{"formula": "Ti diffusion along the coincidence interface of Ru(0001) with Si-terminated 3C-SiC(111)", "case": "commensurate 4:3 interface supercell, rotated 30°, SiC strained 1.4%/1.4%", "xc": "DFT (r2SCAN)", "remark": "this method missed its lab check; an idealized interface", "ΔE for moving the solute from its most stable bulk Ru site to the segregation site (negative = downhill) [eV]": -0.95}